Calculations on GeSi₃C₃Sn (space group R3m, rhombohedral) with SevenNet-0 (machine-learned potential) yield a min. optical phonon freq. at Γ (imag. as negative) of 66.70 1/cm.
With PBEsol, we obtain for ordered YSc₀.₅In₀.₅N₂ (space group P4mm, tetragonal) a min. optical phonon freq. at Γ (imag. as negative) of 51.40 1/cm.
With PET-OMat-S (machine-learned potential), we obtain for YbTlSSe (space group R3m, rhombohedral) (remark: doubtful: it relaxed to a cell whose proportions differ from the given one's by over 8%) a min. optical phonon freq. at Γ (imag. as negative) of 41.28 1/cm.
With MACE-MPA-0 (machine-learned potential), we obtain for InCu3O2 (space group R-3m) a min. optical phonon freq. at Γ (imag. as negative) of 37.62 1/cm.
With MEAM (force field), we obtain for MnFe₂Ni₃ (space group Pmmm, orthorhombic) a min. optical phonon freq. at Γ (imag. as negative) of 50.23 1/cm.
Calculations on ordered CdS₀.₆Te₀.₄ (space group I-4m2, tetragonal) with PET-OMat-S (machine-learned potential) yield a min. optical phonon freq. at Γ (imag. as negative) of 29.71 1/cm.
With PBEsol, we obtain for PtNiGeSi (space group P4mm, tetragonal) a min. optical phonon freq. at Γ (imag. as negative) of 126.8 1/cm.
With SevenNet-0 (machine-learned potential), we obtain for ZrTiInN (space group P-6m2, hexagonal) a min. optical phonon freq. at Γ (imag. as negative) of 50.86 1/cm.
Calculations on AuCuSn2 (space group Pnnm) with SevenNet-l3i5 (machine-learned potential) yield a min. optical phonon freq. at Γ (imag. as negative) of 29.50 1/cm.
With PET-OMat-S (machine-learned potential), we obtain for In₃P₂As (space group Imm2, orthorhombic) a min. optical phonon freq. at Γ (imag. as negative) of 58.38 1/cm.
Calculations on NiAgIn4 (space group I422) with SevenNet-0 (machine-learned potential) yield a min. optical phonon freq. at Γ (imag. as negative) of 29.58 1/cm.
Calculations on Sn₂GeSe₆ (space group P-31m, trigonal) with SevenNet-0+D3(BJ) (machine-learned potential) yield a min. optical phonon freq. at Γ (imag. as negative) of 39.52 1/cm.
Calculations on ordered Cd₀.₂Zn₀.₈S₀.₂Te₀.₈ (space group Imm2, orthorhombic) with PBE yield a min. optical phonon freq. at Γ (imag. as negative) of 41.12 1/cm.
With PBEsol, we obtain for CeNi₂GaAs (space group I4mm, tetragonal) a min. optical phonon freq. at Γ (imag. as negative) of 41.14 1/cm.
With PBEsol, we obtain for MnZnF₂Cl₂ (space group Cmmm, orthorhombic) a min. optical phonon freq. at Γ (imag. as negative) of 63.68 1/cm.
With LDA, we obtain for ordered Sc₀.₆Ga₀.₄N (space group C2/m, monoclinic) a min. optical phonon freq. at Γ (imag. as negative) of 88.34 1/cm and a direction-averaged optical dielectric constant of 9.635.
Calculations on TiTaAl₄ (space group P2/m, monoclinic) with PET-OMat-S (machine-learned potential) yield a min. optical phonon freq. at Γ (imag. as negative) of 113.1 1/cm.
Calculations on ordered In₀.₅Ga₀.₅S₀.₅Se₀.₅ (space group R3m, rhombohedral) with LDA yield a min. optical phonon freq. at Γ (imag. as negative) of 54.67 1/cm.
With PET-OMat-S (machine-learned potential), we obtain for RuZnB₄ (space group Pmm2, orthorhombic) a min. optical phonon freq. at Γ (imag. as negative) of 87.94 1/cm.
With MACE-MPA-0+D3(BJ) (machine-learned potential), we obtain for NbOBrI (space group C2) a min. optical phonon freq. at Γ (imag. as negative) of 52.20 1/cm.
Calculations on Ga₂Al₂GeO₈ (space group C2/m, monoclinic) with PBEsol yield a min. optical phonon freq. at Γ (imag. as negative) of 112.7 1/cm.
Calculations on PtNi₄ (space group C2/m, monoclinic) with EAM (force field) yield a min. optical phonon freq. at Γ (imag. as negative) of 102.8 1/cm.
Calculations on IrCo₄ (space group C2/m, monoclinic) with SevenNet-l3i5 (machine-learned potential) yield a min. optical phonon freq. at Γ (imag. as negative) of 86.55 1/cm.
Calculations on CoAg (space group P4/nmm, tetragonal) with EAM (force field) yield a min. optical phonon freq. at Γ (imag. as negative) of 94.32 1/cm.
Calculations on TiMoN₂ (space group P-6m2, hexagonal) with PET-OMAD-S (machine-learned potential) yield a min. optical phonon freq. at Γ (imag. as negative) of 203.9 1/cm.
With PET-MAD-S 1.6 (machine-learned potential), we obtain for Si₃GeSn₂ (space group Imm2, orthorhombic) a min. optical phonon freq. at Γ (imag. as negative) of 65.00 1/cm.
Calculations on TiSiN₂O (space group Cc, monoclinic) with MACE-MPA-0 (machine-learned potential) yield a min. optical phonon freq. at Γ (imag. as negative) of 102.2 1/cm.
Calculations on Na₂PdAs₂ (space group Cmcm, orthorhombic) with PBE yield a min. optical phonon freq. at Γ (imag. as negative) of 22.38 1/cm.
Calculations on ordered PbS₀.₈Se₀.₂ (space group R-3m, rhombohedral) with PBE yield a min. optical phonon freq. at Γ (imag. as negative) of 28.06 1/cm.
With PET-OMAD-S (machine-learned potential), we obtain for Pt2AgCu3 (space group Amm2) a min. optical phonon freq. at Γ (imag. as negative) of 88.64 1/cm.
With MACE-MPA-0 (machine-learned potential), we obtain for Fe3NiB2 (space group Fmm2) a min. optical phonon freq. at Γ (imag. as negative) of 77.19 1/cm.
With MACE-MPA-0 (machine-learned potential), we obtain for TiIrO4 (space group Cmmm) a min. optical phonon freq. at Γ (imag. as negative) of -174.2 1/cm.